O at the symmetric [1-210] tilt grain boundary with (10-11) boundary plane in hcp Ti, ground-state interstitial site, Γ = 1/0.78 atoms/nm² / DFT-r2SCAN (remark: this method missed its lab check) / energy change on moving the solute from an interstitial site in bulk Ti to the segregation site: -0.05 eV